Task: estimate the r²SCAN+rVV10 result for HCl-treated TiO2 anatase (001) (bare before treatment, 7.0 HCl/nm² adsorbed) (1.28 nm² surface cell) (remark: a rebuilt layer, which a real surface needn't reach; from a provisional projection; the starting surface has a lower form).
Answer: average ICOHP of uncleaved oxygen–titanium back bonds before the surface is modified (raised surface O with 2 added H attached) -7.91 eV and mean ICOHP of unbroken O–Ti backbonds after surface modification (lifted surface O bound to 2 added H) -3.01 eV